Calculations on H at the Σ11 [1-10] symmetric tilt grain boundary with (113) boundary plane in fcc Al (areal solute density 1.08 atoms/nm²) with r²SCAN (remark: this method missed its lab check) yield a segregation energy from its most stable site in bulk Al (negative if bound) (most stable site) of -0.24 eV.